With optB88-vdW, we obtain for KAg₂SbSe₄ [I4̄2m] (biaxially strained by -0.5% in the (100) plane) a calculated VBM–CBM gap of 0.0 eV. Calculations on molybdenum triboride (MoB₃) [R3̄m] (biaxially strained by +2.4% in the (0001) plane) with HSE06 hybrid DFT yield an atomic volume of 9 Å^3/atom.